Calculations on an H atom (neighbours Ga at 1.59 Å (which has 3 O), Ga at 2.07 Å (4 O); nearest O at 2.56 and 2.56 Å) at interstitial H (charge -1; as H on metal; nearest metals Ga at 1.6 Å, Ga at 2.1 Å, Zn at 3.3 Å, In at 3.3 Å and Ga at 3.3 Å) in InGaZnO4 in the amorphous phase with HSE06 on r2SCAN geometries (remark: such values missed their lab check, which had only other elements; a learned potential made the glass; usually not the lowest form at this charge) yield a quadrupole coupling C_Q of ²H of 0.063 MHz and a field-gradient asymmetry η of 0.31.